CsNaPH (space group P3m1, trigonal), Ca substituting for Na, 1/9 substitution
functional: DFT-PBEsol
remark: doubtful: the result may have an error that comes from the set-up or the analysis
largest spin moment on one atom: 0.096 μB

CoNi₄ (space group I4/m, tetragonal), (001) surface plane, t_film = 6.9 Å
functional: r2SCAN+rVV10
density of states within about 0.2 eV of the Fermi level: 1.116 states/eV per atom
spin polarisation near the Fermi level: -74.42 %
largest spin moment on one atom: 2.130 μB

MgYZn4 (space group P6/mmm)
functional: MS-PBEl
density of states within about 0.4 eV of the Fermi level: 0.459 states/eV per atom

Ti₂PtCuAl₂ (space group P6̄m2, hexagonal), (112̄0) surface plane, t_film = 6.5 Å
functional: MS-B86bl
work function: 4.6 eV

Ba₂Pt₅Si (space group I4mm, tetragonal), Pb substituting for Si, 1/4 substitution
functional: DFT-r2SCAN
lattice constant a: 5.959 Å
lattice constant c: 10.62 Å
mean distance from the doped site to its 5 nearest neighbours: 2.783 Å
change in volume per atom: 3.491 %

Mg₁₄InSn (space group P4/mmm, tetragonal), neutral Mg interstitial, supercell of 32 atoms
functional: HSEsol
density of states within about 0.4 eV of the Fermi level: 0.351 states/eV per atom

La₄In₃ (space group R3̄, rhombohedral)
functional: BEEF-vdW
density of states within about 0.4 eV of the Fermi level: 1.112 states/eV per atom

VWMoGe₆ (space group Fmm2, orthorhombic)
functional: MS0
density of states within about 0.2 eV of the Fermi level: 0.374 states/eV per atom